Task: estimate the HSE06 ΔSCF on r2SCAN geometries result for an In atom (neighbours O at 2.11, 2.17, 2.20, 2.25 and 2.30 Å; H at 1.92 Å; nearest metal Ga at 3.11 Å; 1.92 Å from the defect) at an O vacancy holding one H (charge +1; as H on metal; the missing O was bonded to 3 In and 1 Ga; nearest metals In at 2.2 Å, Ga at 2.3 Å, In at 2.3 Å, In at 2.7 Å and Ga at 3.6 Å) in amorphous InGaZnO4 (remark: not checked against measurements; a learned potential made the glass; without the cell's charged background, about 0.2 eV higher per unit of positive charge).
Answer: core-level In 3d binding-energy shift (relative to its element's mean in the defect-free film) -0.11 eV

Q: What does r2SCAN with HSE06 band edges give for cobalt replacing barium in tetragonal perovskite BaTiO₃ (remark: the perfect host is probably unstable at 0 K; this method missed its lab check on levels)?
A: The zero phonon line (hole capture at charge 0) is 1.89 eV, the relaxation energy (hole capture at charge 0) is 1.29 eV, the mean phonon energy (hole capture at charge 0) is 44 meV, the lower bound on the Huang Rhys factor (hole capture at charge 0) is 29.7 and the classical barrier to nonradiative capture (hole capture at charge 0) is 0.07 eV.

Q: What does r2SCAN+rVV10//rev-vdW-DF2 give for SiBr₃Cl* on Si-terminated C54-TiSi₂(111) (remark: the same calculation in rev-vdW-DF2 missed its lab check on binding energies)?
A: The harmonic free energy of adsorption at 10 Pa (200 °C) is 0.83 eV, the harmonic free energy of adsorption at 10 Pa (300 °C) is 1.09 eV and the harmonic free energy of adsorption at 10 Pa (400 °C) is 1.35 eV.

Q: What does ωB97X-D3(BJ) give for the transition state of the gas-phase protolysis Ir(EtCp)(cod) + HCl → Ir(cod)Cl + EtCpH (singlet path; EtCpH: 1-ethylcyclopentadiene, cod: 1,5-cyclooctadiene)?
A: The Ir-C distance (breaking bond) is 2.20 Å, the Ir-C Mayer bond order (breaking bond) is 1.83, the H-Cl distance (breaking bond) is 1.95 Å, the H-Cl Mayer bond order (breaking bond) is 0.27, the Ir-Cl distance (forming bond) is 3.50 Å and the Ir-Cl Mayer bond order (forming bond) is 0.18.